Calculated properties

Nb3Ti2Ge3 (space group P63/mcm, hexagonal), spin-restricted / r²SCAN / density 7.55 g/cm³ / cohesive energy 5.63 eV/atom / states at Fermi level 1.214 per eV per atom
PaSiSe (space group I4/mmm, tetragonal) / r²SCAN (remark: the magnetic order is undecided) / largest atomic moment 0.13 μB / magnetisation 0.03 T / size of the spin polarisation at Fermi level 19 % / lead of parallel spins over the best other order 1 meV per magnetic atom